Crystal, Symmetry, Case, Theory, Result
In4SbAs2P, P-42m, -, HSE06, calculated VBM–CBM gap 0.28 eV
IrOsSiP7, P1, -, r²SCAN, elastic shear modulus 119 GPa; Young's modulus 288 GPa
AcVO4, P21/c, Si on V's site, "r2SCAN, against HSE06's band edges", "acceptor level above the VBM 1.69 eV; deepest defect energy level (above the VBM or below the CBM, whichever is closer) 1.69 eV"
NaSiSe2, P2/m, -, r2SCAN+rVV10, ΔHf -0.75 eV atom⁻¹
Al6Be8Mg3Ge2N16, C2/m, -, r²SCAN, elastic shear modulus 134 GPa; Young's modulus 324 GPa
BaB38N38, P-1, (-111) surface, r2SCAN+rVV10, surface energy σ 1.67 J m⁻²
TaTi2O2N, Amm2, -, r²SCAN, elastic shear modulus 160 GPa; Young's modulus 396 GPa
In2MgBa2Se6, C2/m, -, r2SCAN+rVV10, magnetization M 0.00 μ_B/atom
Ti2TaC3, Immm, "(130) surface, slab: large", the study of adsorption in BEEF-vdW (on RPBE's structures), standard deviation of the hydrogen adsorption energy over the BEEF-vdW ensemble 0.11 eV
Ta5SnCuAg5Cs12Te20Se4, F222, "Vac_Ag^0 center, Ag-rich", r2SCAN+rVV10, formation energy E_f 1.27 eV
C4H2BN, R3m, -, G0W0 from r2SCAN, offset of the lowest direct bandgap above the fundamental bandgap in one-shot GW before excitonic corrections 0.56 eV
WNb2C3, P-62m, (21-30) facet, r²SCAN, surface energy σ 2.80 J m⁻²
CaLaGe3, Cmcm, (010) surface, r²SCAN, surface energy σ 0.51 J m⁻²
PdAlO2, R-3m, -, r²SCAN, magnetization M 0.00 μ_B/atom
TiMgN2, Pmc2_1, (110) facet, r²SCAN, surface energy σ 1.47 J m⁻²
Ta2ZrC3, C2/m, -, r²SCAN, ΔHf -0.83 eV atom⁻¹